{"compound": "triclinic Zr2Cu2P3", "space_group": "P-1, #2", "system": "neutral P self-interstitial, 28-atom supercell, referenced to the pure elements", "method": "r²SCAN", "formation energy [eV]": 2.76}